Crystal  Symmetry  Case  Method  Result
Pb3ZrNb2O9  #65  (001) plane strained biaxially by +2.4%  DFT (r2SCAN)  longest Zr bond length in the first coordination shell 2.150 Å; strain along the (001) plane normal -1.442 %
Hf3Zr2CN4  Immm  +3.6% biaxial strain in the (001) plane  DFT (PBEsol)  longest Zr bond length in the first coordination shell 2.350 Å; strain along the (001) plane normal -2.093 %
LuYZrTa  #25  at a pressure of 2 GPa  DFT (r2SCAN)  longest Zr bond length in the first coordination shell 3.534 Å; relative volume variation -2.451 %
HfZrSiGe  #6  (001) plane strained biaxially by +1%  DFT (r2SCAN)  longest Zr bond length in the first coordination shell 3.064 Å; strain along the (001) plane normal -0.888 %
ZrRuGe2Si2  #5  [010] axis strained uniaxially by -3%  DFT (PBEsol)  longest Zr bond length in the first coordination shell 2.775 Å; average transverse strain 0.913 %
ZrNb3  Cmmm  +2.4% biaxial strain in the (001) plane  DFT (PBEsol)  longest Zr bond length in the first coordination shell 3.423 Å; strain along the (001) plane normal -3.441 %
HfZrTi2O8  C222  -  DFT (PBEsol)  longest Zr bond length in the first coordination shell 2.162 Å
Zr3GeO8  Pmmm  -  DFT (r2SCAN)  longest Zr bond length in the first coordination shell 2.166 Å
ordered Zr0.5Ti0.5Sn  #31  -  DFT (r2SCAN)  longest Zr bond length in the first coordination shell 3.272 Å
ordered Zr0.5Ti0.5Si  #31  (010) plane strained biaxially by -2%  DFT (PBE)  longest Zr bond length in the first coordination shell 2.960 Å; strain along the (010) plane normal 1.809 %
Hf2ZrNbO8  #25  [001] axis strained uniaxially by +2.4%  DFT (PBEsol)  longest Zr bond length in the first coordination shell 2.062 Å; average transverse strain -0.266 %
ZrMoSi4  #3  (010) plane strained biaxially by -0.8%  DFT (r2SCAN)  longest Zr bond length in the first coordination shell 3.297 Å; strain along the (010) plane normal 0.287 %
monoclinic zirconium oxide  #14  [001] axis strained uniaxially by +2%  DFT (PBEsol)  longest Zr bond length in the first coordination shell 2.276 Å; average transverse strain -0.466 %
Hf3ZrO8  Pmm2  -  DFT (LDA)  longest Zr bond length in the first coordination shell 2.332 Å
ordered Zr0.25Ti0.75O2  #65  (010) plane strained biaxially by -0.8%  DFT (PBE)  longest Zr bond length in the first coordination shell 2.103 Å; strain along the (010) plane normal 0.262 %
ordered Hf0.5Zr0.5O2  #4  (010) plane strained biaxially by +3%  DFT (PBEsol)  longest Zr bond length in the first coordination shell 2.353 Å; strain along the (010) plane normal -1.688 %